At the r2SCAN, against HSE06's band edges level, N on O's site in delafossite LaCuO2 in R-3m shows a defect's donor level, below the conduction-band bottom of 2.93 eV, a defect's acceptor level, above the valence-band top of 1.72 eV, a defect's deepest level, from the nearer band edge of 1.72 eV, a peak energy of the acceptor's emission of 1.52 eV and a defect's classical barrier to capture of 0.92 eV.
At the r2SCAN+rVV10 level, tetragonal BaB4 in I4/mmm, tetragonal shows a shear modulus of 66 GPa and a Young's modulus of 155 GPa.